Calculated properties

Pt8In (space group I4/mmm) was studied in r2SCAN, where its volume equals 15.7 Å³ per atom.
ZnPdTm (space group Pnma, orthorhombic) was studied in r2SCAN, where its volume equals 18.6 Å³ per atom.